Mg4NiZn (Fmmm), gallium incorporated on the zinc sublattice (GaZn), 1 in 4; r²SCAN; substitution energy E_sub -0.27 eV
TiNi3Si8 (C2/m), Sb substituting for Si (site 2 of 4), 1 in 24; HSE; substitution energy E_sub 1.94 eV
BaPt2 (Fd-3m), iron incorporated on the platinum sublattice (FePt), 1 in 16; PET-OMat-S (machine-learned potential); substitution energy E_sub 1.80 eV
Rh2PtCuAl8 (C222), cobalt incorporated on the copper sublattice (CoCu), 1 in 4; HSE (remark: doubtful: it includes the strain energy of another functional's geometry); substitution energy E_sub 0.10 eV
ZrIrIn5 (P4/mmm), yttrium incorporated on the zirconium sublattice (YZr), 1 in 4; r2SCAN-L (remark: doubtful: it includes the strain energy of another functional's geometry); substitution energy E_sub -1.11 eV
FeAl2 (Fddd), rhodium incorporated on the iron sublattice (RhFe), 1 in 16; LDA (remark: doubtful: it includes the strain energy of another functional's geometry); substitution energy E_sub -0.02 eV
MgSc6Ir5 (C2/m), platinum incorporated on the iridium sublattice (PtIr) (site 1 of 3), 1 in 10; GGA-PBEsol; substitution energy E_sub -0.40 eV
Ga2AlSb3 (P31m), Sn substituting for Sb (next to 4 Ga), 1 in 18; SevenNet-0 (machine-learned potential); substitution energy E_sub 0.39 eV
ordered Hf0.75Ti0.25S2 (R-3m), niobium incorporated on the hafnium sublattice (NbHf), 1 in 12; HSE06+D3(BJ) (remark: doubtful); substitution energy E_sub 2.53 eV
MgV4AlC2 (P-6m2), Pb substituting for Al, 1 in 4; GGA-PBEsol; substitution energy E_sub 1.38 eV
RhSbS3, iridium incorporated on the rhodium sublattice (IrRh) in a sheet, 1 in 8; optPBE-vdW (remark: doubtful: it includes the strain energy of another functional's geometry); substitution energy E_sub 0.39 eV
LaRh2B2N (I4/mmm), O substituting for N, 1 in 5; r²SCAN; substitution energy E_sub -1.60 eV